DFT results

When Zr3VB8 in P6/mmm is calculated with r2SCAN, the volume is 9.6 Å³/atom.
When monoclinic NaAgSiF<sub>6</sub> in No. 14 is calculated with r2SCAN, the volume is 12.5 Å³/atom.
We ran r2SCAN+U on tetragonal V<sub>2</sub>NF<sub>3</sub> in No. 123 and found that its volume is 11.0 Å³/atom.
When orthorhombic InZr<sub>3</sub>N<sub>5</sub> in No. 63 is calculated with r2SCAN+rVV10, the volume is 12.3 Å³/atom.